First-principles data

## CuAl (space group P-6m2)
AM05 results
density of states within about 0.4 eV of the Fermi level: 0.254 states/eV per atom

## NbWSi4 (space group Cmmm), (100) surface, 6.9 Å film
MACE-MPA-0 (machine-learned potential) results
surface energy: 1.83 J/m2